Compound	Symmetry	System	Theory	Remark	Electron work function [eV]
CoFe3Mn	#44	(100) surface plane, 6.0 Å thick layer	PBEsol	doubtful	4.19
Bi2SbTe	#166	(11-20) surface plane, 6.9 Å thick layer	HSE06	-	4.49